Within r2SCAN meta-GGA, Ta5CrFe4 [P4/mmm] is found to have a site moments (Cr) of -0.71 μB.
Within r2SCAN meta-GGA, Mg1 Ru2 Si2 [I4/mmm, tetragonal] is found to have a quadrupole coupling size (Ru) of 96.9 MHz, a highest NQR line (Ru) of 29.1 MHz, a field gradient Vzz (Si) of 0.26 ×10²¹ V/m² and a field gradient's asymmetry (Si) of 0.00.